Simulation summary

the transition state of the gas-phase protolysis Ir(acac)(CO)2 + CH3OH → Ir(CH3O)(CO)2 + Hacac (singlet path; Hacac: acetylacetone (enol), acac: acetylacetonate) was studied in ωB97X-D3(BJ), where its magnitude of the imaginary vibrational frequency equals 115 cm-1, its r(Ir–H) for the extra bond linking the two reactants equals 2.24 Å, its MBO of the extra Ir–H bond between the two reactants equals 0.16 and its net Hirshfeld charge on the first reactant moiety equals 0.14 e.

the transition state of the gas-phase oxidative addition Pt(CH3)2(cod) + CH4 → PtH(CH3)3(cod) (singlet path; cod: 1,5-cyclooctadiene) was studied in ωB97X-D3(BJ), where its magnitude of the imaginary vibrational frequency equals 938 cm-1 and its net Hirshfeld charge on the first reactant moiety equals 0.05 e.

Within ωB97X-D3(BJ), the activated complex through which Ga(CH3)3 and Si2H6 exchange ligands in the gas phase to form GaH(CH3)2 and CH3SiH2SiH3 (reaction path with spin multiplicity 1) is found to have a magnitude of the imaginary vibrational frequency of 369 cm-1, a r(Ga–Si) for the extra bond linking the two reactants of 2.63 Å, a MBO of the extra Ga–Si bond between the two reactants of 0.28 and a net Hirshfeld charge on the first reactant moiety of 0.07 e.

Within ωB97X-D3(BJ), the MoO2Br2 + HCl → MoO2BrCl + HBr protolysis transition state in the gas phase (reaction path with spin multiplicity 1) is found to have a magnitude of the imaginary vibrational frequency of 492 cm-1 and a net Hirshfeld charge on the first reactant moiety of 0.04 e.

Within ωB97X-D3(BJ), the gas-phase oxidative-addition TS for RhCl(PF3)2 + CH4 → RhH(CH3)Cl(PF3)2 (reaction path with spin multiplicity 1) is found to have a magnitude of the imaginary vibrational frequency of 693 cm-1 and a net Hirshfeld charge on the first reactant moiety of 0.04 e.

the transition state of the gas-phase reaction Si(CH3)3(N(CH3)2) + Si(O)(OSiH3)3 → Si(CH2)(CH3)2(N(CH3)2) + Si(OH)(OSiH3)3 (doublet path; second reactant: a molecular model of a non-bridging oxygen, which is an Si-O radical; surface modeled: silica) was studied in ωB97X-D3(BJ), where its magnitude of the imaginary vibrational frequency equals 388 cm-1, its net Hirshfeld charge on the first reactant moiety equals 0.17 e and its net spin population (α − β) on the first reactant moiety equals 0.32.

Within ωB97X-D3(BJ), the IrF6 + HCl → IrClF5 + HF protolysis transition state in the gas phase (quartet path, step 2 of 2) is found to have a magnitude of the imaginary vibrational frequency of 144 cm-1, a net Hirshfeld charge on the first reactant moiety of -0.25 e and a net spin population (α − β) on the first reactant moiety of 2.08.

the PtCl2(CO)2 + HCOOH → Pt(HCOO)Cl(CO)2 + HCl protolysis transition state in the gas phase (reaction path with spin multiplicity 1) was studied in ωB97X-D3(BJ), where its magnitude of the imaginary vibrational frequency equals 62 cm-1 and its net Hirshfeld charge on the first reactant moiety equals -0.05 e.

the Al(C2H5)3 + OH → Al(CH3CH)(C2H5)2 + H2O TS (abstraction, gas phase) (S = 1/2 pathway) was studied in ωB97X-D3(BJ), where its magnitude of the imaginary vibrational frequency equals 1116 cm-1, its r(Al–O) for the extra bond linking the two reactants equals 1.91 Å, its MBO of the extra Al–O bond between the two reactants equals 0.65, its net Hirshfeld charge on the first reactant moiety equals 0.10 e and its net spin population (α − β) on the first reactant moiety equals 0.94.

Within ωB97X-D3(BJ), the gas-phase silylation TS for CuCl + SiH4 → Cu(SiH3) + HCl (reaction path with spin multiplicity 1) is found to have a magnitude of the imaginary vibrational frequency of 1103 cm-1, a r(Cu–H) for the extra bond linking the two reactants of 1.54 Å, a MBO of the extra Cu–H bond between the two reactants of 0.38 and a net Hirshfeld charge on the first reactant moiety of 0.11 e.

the gas-phase silylation TS for MoOCl3 + Si2H6 → MoO(SiH3)Cl2 + SiH3Cl (S = 1/2 pathway) was studied in ωB97X-D3(BJ), where its magnitude of the imaginary vibrational frequency equals 205 cm-1, its r(Mo–Si) for the extra bond linking the two reactants equals 2.90 Å, its MBO of the extra Mo–Si bond between the two reactants equals 0.30, its net Hirshfeld charge on the first reactant moiety equals -0.12 e and its net spin population (α − β) on the first reactant moiety equals 0.98.

the transition state of the gas-phase reaction Mo(cyclo[CH2CHCHCHCHCHCH])(CO)2 + SiH3OH → MoH(cyclo[CH2CHCHCHCHCHCH])(OSiH3)(CO)2 (singlet path; second reactant: a molecular model of a lone silanol, in its smallest model; surface modeled: silica) was studied in ωB97X-D3(BJ), where its magnitude of the imaginary vibrational frequency equals 1116 cm-1, its r(C–H) for the extra bond linking the two reactants equals 1.81 Å, its MBO of the extra C–H bond between the two reactants equals 0.12 and its net Hirshfeld charge on the first reactant moiety equals 0.27 e.

Within ωB97X-D3(BJ), the transition state of the gas-phase abstraction MoO2I2 + CH3 → MoO2I + CH3I (doublet path) is found to have a magnitude of the imaginary vibrational frequency of 384 cm-1, a net Hirshfeld charge on the first reactant moiety of -0.05 e and a net spin population (α − β) on the first reactant moiety of 0.32.

Within ωB97X-D3(BJ), the gas-phase silylation TS for RhCl(PF3)2 + Si2H6 → Rh(SiH3)(PF3)2 + SiH3Cl (spin multiplicity 1, reaction step 1/2) is found to have a magnitude of the imaginary vibrational frequency of 159 cm-1, a r(Rh–Si) for the extra bond linking the two reactants of 2.42 Å, a MBO of the extra Rh–Si bond between the two reactants of 0.50, a r(Rh–H) for the extra bond linking the two reactants of 1.93 Å, a MBO of the extra Rh–H bond between the two reactants of 0.25 and a net Hirshfeld charge on the first reactant moiety of -0.01 e.

Within ωB97X-D3(BJ), the gas-phase silylation TS for TiI4 + SiH4 → Ti(SiH3)I3 + HI (reaction path with spin multiplicity 1) is found to have a magnitude of the imaginary vibrational frequency of 448 cm-1 and a net Hirshfeld charge on the first reactant moiety of 0.00 e.

the transition state of the gas-phase protolysis Ru(CH3)Cp(CO)2 + CH3OH → Ru(CH3O)Cp(CO)2 + CH4 (reaction path with spin multiplicity 1) was studied in ωB97X-D3(BJ), where its magnitude of the imaginary vibrational frequency equals 1022 cm-1, its r(Ru–H) for the extra bond linking the two reactants equals 1.89 Å, its MBO of the extra Ru–H bond between the two reactants equals 0.18 and its net Hirshfeld charge on the first reactant moiety equals 0.20 e.

Within ωB97X-D3(BJ), the gas-phase silylation TS for RhCl(PF3)2 + SiH2Cl2 → Rh(SiHCl2)(PF3)2 + HCl (spin multiplicity 1, reaction step 1/2) is found to have a magnitude of the imaginary vibrational frequency of 16 cm-1, a r(Rh–H) for the extra bond linking the two reactants of 1.58 Å, a MBO of the extra Rh–H bond between the two reactants of 0.78 and a net Hirshfeld charge on the first reactant moiety of 0.11 e.

Within ωB97X-D3(BJ), the transition state of the gas-phase abstraction Ir(MeCp)(cod) + H → Ir(cyclo[CH2CH2CHCHCH2CHCHCH])(MeCp) + H2 (doublet path; cod: 1,5-cyclooctadiene) is found to have a magnitude of the imaginary vibrational frequency of 1316 cm-1, a net Hirshfeld charge on the first reactant moiety of 0.06 e and a net spin population (α − β) on the first reactant moiety of 0.54.

the transition state of the gas-phase reaction MoOF4 + C6H5OH → Mo(OC6H5)(OH)F4 (singlet path; second reactant: a molecular model of a phenolic hydroxyl; surface modeled: an oxidised carbon mask, or a resist) was studied in ωB97X-V, where its magnitude of the imaginary vibrational frequency equals 1386 cm-1 and its net Hirshfeld charge on the first reactant moiety equals -0.06 e.

the transition state of the gas-phase protolysis NiCp2 + HCl → NiCpCl + CpH (via the spin-triplet route) was studied in ωB97X-D3(BJ), where its magnitude of the imaginary vibrational frequency equals 234 cm-1, its net Hirshfeld charge on the first reactant moiety equals 0.01 e and its net spin population (α − β) on the first reactant moiety equals 1.94.

the transition state of the gas-phase reaction Mo(CO)5 + Si(NH2)(OSiH3)3 → MoH(NHSi(OSiH3)3)(CO)5 (singlet path; second reactant: a molecular model of an amino group on oxide; surface modeled: silicon oxynitride) was studied in ωB97X-D3(BJ), where its magnitude of the imaginary vibrational frequency equals 1086 cm-1, its r(C–H) for the extra bond linking the two reactants equals 1.70 Å, its MBO of the extra C–H bond between the two reactants equals 0.20 and its net Hirshfeld charge on the first reactant moiety equals 0.27 e.

the transition state of the gas-phase oxidative addition IrCp(CO) + SiH2Cl2 → Ir(SiH2Cl)CpCl(CO) (via the spin-triplet route) was studied in ωB97X-D3(BJ), where its magnitude of the imaginary vibrational frequency equals 66 cm-1, its net Hirshfeld charge on the first reactant moiety equals 0.37 e and its net spin population (α − β) on the first reactant moiety equals 1.47.

the AlF3 + H2O2 → Al(OOH)F2 + HF protolysis transition state in the gas phase (reaction path with spin multiplicity 1) was studied in ωB97X-D3(BJ), where its magnitude of the imaginary vibrational frequency equals 105 cm-1 and its net Hirshfeld charge on the first reactant moiety equals -0.02 e.

the transition state of the gas-phase reaction HfCl4 + SiF(OH)(OSiH3)2 → Hf(OSiF(OSiH3)2)Cl3 + HCl (singlet path; second reactant: a molecular model of a silanol beside a fluoride; surface modeled: silica) was studied in ωB97X-D3(BJ) (remark: another of the model's groups binds in the highest saddle, which may lie too low), where its magnitude of the imaginary vibrational frequency equals 550 cm-1, its r(Hf–O) for the extra bond linking the two reactants equals 2.36 Å, its MBO of the extra Hf–O bond between the two reactants equals 0.27 and its net Hirshfeld charge on the first reactant moiety equals 0.01 e.

the activated complex through which MoOCl4 and AlH(CH3)2 exchange ligands in the gas phase to form MoH(O)Cl3 and Al(CH3)2Cl (spin multiplicity 1, reaction step 2/2) was studied in ωB97X-D3(BJ), where its magnitude of the imaginary vibrational frequency equals 85 cm-1, its r(Mo–Al) for the extra bond linking the two reactants equals 3.26 Å, its MBO of the extra Mo–Al bond between the two reactants equals 0.15 and its net Hirshfeld charge on the first reactant moiety equals 0.05 e.

Within ωB97X-D3(BJ), the saddle point of the gas-phase SiCl(CH3)3 + Si(NH2)4 → Si(CH3)3(NH2) + SiCl(NH2)3 reaction (singlet path, step 2 of 2; second reactant: a molecular model of an amino group; surface modeled: silicon nitride) is found to have a magnitude of the imaginary vibrational frequency of 107 cm-1 and a net Hirshfeld charge on the first reactant moiety of -0.05 e.

the gas-phase silylation TS for SnCl4 + SiHCl3 → Sn(SiCl3)Cl3 + HCl (reaction path with spin multiplicity 1) was studied in ωB97X-D3(BJ), where its magnitude of the imaginary vibrational frequency equals 1198 cm-1, its r(Sn–H) for the extra bond linking the two reactants equals 2.06 Å, its MBO of the extra Sn–H bond between the two reactants equals 0.14 and its net Hirshfeld charge on the first reactant moiety equals -0.02 e.

Within ωB97X-D3(BJ), the activated complex through which Pt(CH3)2(CO)2 and BH3 exchange ligands in the gas phase to form PtH(CH3)(CO)2 and BH2CH3 (reaction path with spin multiplicity 1) is found to have a magnitude of the imaginary vibrational frequency of 242 cm-1, a r(Pt–B) for the extra bond linking the two reactants of 2.47 Å, a MBO of the extra Pt–B bond between the two reactants of 0.19 and a net Hirshfeld charge on the first reactant moiety of 0.29 e.

the IrF6 + HCOOH → Ir(HCOO)F5 + HF protolysis transition state in the gas phase (quartet path) was studied in ωB97X-D3(BJ), where its magnitude of the imaginary vibrational frequency equals 152 cm-1, its net Hirshfeld charge on the first reactant moiety equals -0.36 e and its net spin population (α − β) on the first reactant moiety equals 1.99.

the gas-phase addition TS for MoO2F2 + BCl3 → MoO(BCl2O)ClF2 (reaction path with spin multiplicity 1) was studied in ωB97X-D3(BJ), where its magnitude of the imaginary vibrational frequency equals 227 cm-1 and its net Hirshfeld charge on the first reactant moiety equals 0.02 e.

the activated complex through which GeCl4 and SiH3N(CH3)2 exchange ligands in the gas phase to form GeCl3N(CH3)2 and SiH3Cl (reaction path with spin multiplicity 1) was studied in ωB97X-D3(BJ), where its magnitude of the imaginary vibrational frequency equals 215 cm-1 and its net Hirshfeld charge on the first reactant moiety equals -0.13 e.

the WF6 + HCl → WClF5 + HF protolysis transition state in the gas phase (reaction path with spin multiplicity 1) was studied in ωB97X-D3(BJ), where its magnitude of the imaginary vibrational frequency equals 513 cm-1 and its net Hirshfeld charge on the first reactant moiety equals -0.05 e.